Within r²SCAN, interstitial H in amorphous In-Ga-Sn oxide (In:Ga:Sn = 4:1:1) (155-atom sample no. 3) (remark: a learned potential made the glass; the activation energy is too high, to judge by measurements on In-Ga-Zn oxides; the highest saddle's energy is only estimated) is found to have an Em (long-range, from the deepest site), q = +1 of 1.23 eV.